According to RPBE at r²SCAN's lattice, a complex of H in an interstitial position and a Zn monovacancy (H(i)–V(Zn)) in sphalerite ZnTe (charge state -1, C_3v symmetry) has a bond length H-Te (at the defect, 64-site cell, one k-point) of 1.690 Å.